According to PET-MAD-S 1.6 (machine-learned potential), a neutral Mo vacancy defect (site 1 of 2) in TiMo3S8 [P-6m2] (pure-element reservoirs, 36-atom supercell) (remark: doubtful: it includes the strain energy of another functional's geometry) has a formation enthalpy of 6.36 eV.
According to PBEsol, a neutral Zn vacancy (site 2 of 4) in CdZn2S3 [P3m1] (36-atom cell, from the pure elements) (remark: doubtful: it includes the strain energy of another functional's geometry) has a formation enthalpy of 4.27 eV.
At the PET-OMat-S+D3(BJ) (machine-learned potential) level, a neutral S vacancy defect in a sheet of hafnium disulfide (supercell size: 36 atoms, chemical potential limit: S-rich) shows a formation enthalpy of 3.36 eV.
According to r2SCAN, a neutral Al vacancy defect in ordered Ga0.5Al0.5N [R-3m] (pure-element reservoirs, 32-atom supercell) (remark: doubtful: it includes the strain energy of another functional's geometry) has a formation enthalpy of 7.90 eV.
According to PBE+D3(BJ), a neutral native Zr interstitial in ordered Hf0.75Zr0.25Se2 [C2/m] (pure-element reservoirs, 24-atom supercell) has a formation enthalpy of -1.57 eV.
At the PBE level, neutral Si on the Ge site (site 4 of 5) in ordered Si0.5Ge2.5N4 [Pm] (pure-element reservoirs, 28-atom supercell) (remark: doubtful: it includes the strain energy of another functional's geometry) shows a formation enthalpy of -2.44 eV.
At the PET-OMat-S (machine-learned potential) level, a neutral Se vacancy defect in EuY2Se4 [I-42d] (pure-element reservoirs, 28-atom supercell) shows a formation enthalpy of 3.56 eV.
According to r2SCAN, a neutral Sc vacancy defect in ScAgSn [P31m] (pure-element reservoirs, 27-atom supercell) has a formation enthalpy of 2.65 eV.
According to r2SCAN, a neutral monovacancy in fcc titanium (pure-element reservoirs, 27-atom supercell) has a formation enthalpy of 2.20 eV. In experiments on Ti (P63/mmc), the vacancy formation energy is 1.27 eV.
According to SevenNet-0+D3(BJ) (machine-learned potential), neutral Se on the S site (site 1 of 3) in ordered ZrS1.5Se0.5 [P3m1] (pure-element reservoirs, 24-atom supercell) has a formation enthalpy of 0.45 eV.
At the PBEsol level, a neutral As vacancy defect (site 2 of 2) in ordered GaP0.25As0.75 [Pmm2] (pure-element reservoirs, 32-atom supercell) (remark: doubtful) shows a formation enthalpy of 3.32 eV.
At the rev-vdW-DF2 level, a neutral Mo interstitial in Mo4S3Te5 [Pm] (24-atom cell, from the pure elements) shows a formation enthalpy of 3.33 eV.